{"formula": "Y-substituted wurtzite Al0.67Sc0.33N (12.5% cation-site substitution)", "case": "zero stress, single Al26Sc16Y6N48 SQS, monodomain state", "xc": "DFT-PBEsol", "remark": "not checked against measurements", "33 component of the piezoelectric stress tensor e [C/m2]": 3.03, "31 component of the piezoelectric stress tensor e [C/m2]": -0.83, "15 component of the piezoelectric stress tensor e [C/m2]": -0.24, "e31,eff of a substrate-clamped thin film [C/m2]": -3.25}
{"formula": "Y–Ce co-doped polar o-phase HfO2 (Pca2_1) with Y on 12.5% and Ce on 6.25% of cation sites, compensated by vacancies on 3.12% of O sites", "case": "at zero stress, single quasirandom Hf26Y4Ce2O62 supercell without domain walls, tensor axes: 1 long axis, 3 along P (P = 0 in fluorite)", "xc": "DFT-HSE06", "remark": "not checked against measurements; the polar phase is strongly distorted", "33 component of the piezoelectric stress tensor e [C/m2]": -0.47, "31 component of the piezoelectric stress tensor e [C/m2]": -0.01, "32 component of the piezoelectric stress tensor e [C/m2]": -0.64, "15 component of the piezoelectric stress tensor e [C/m2]": 0.12, "24 component of the piezoelectric stress tensor e [C/m2]": 0.58}
{"formula": "polar orthorhombic (Pca21) ZrO2 with Y on 12.5% of the cation sites and Ta on 12.5% of the cation sites", "case": "at zero stress, single quasirandom Zr24Y4Ta4O64 supercell without domain walls, tensor axes: 1 long axis, 3 along P (P = 0 in fluorite)", "xc": "DFT-r2SCAN", "remark": "not checked against measurements", "33 component of the piezoelectric stress tensor e [C/m2]": -1.82, "31 component of the piezoelectric stress tensor e [C/m2]": -2.55, "32 component of the piezoelectric stress tensor e [C/m2]": -2.05, "15 component of the piezoelectric stress tensor e [C/m2]": -0.38, "24 component of the piezoelectric stress tensor e [C/m2]": 0.74}
{"formula": "polar orthorhombic (Pca21) HfO2 with N on 3.12% of the anion sites and F on 3.12% of the anion sites", "case": "zero stress, Hf32O60N2F2 supercell, single domain, axis 1 ∥ long axis, axis 3 ∥ P (fluorite reference)", "xc": "DFT-PBEsol", "remark": "not checked against measurements", "33 component of the piezoelectric stress tensor e [C/m2]": -1.05, "31 component of the piezoelectric stress tensor e [C/m2]": -1.47, "32 component of the piezoelectric stress tensor e [C/m2]": -1.33, "15 component of the piezoelectric stress tensor e [C/m2]": -0.23, "24 component of the piezoelectric stress tensor e [C/m2]": 0.62}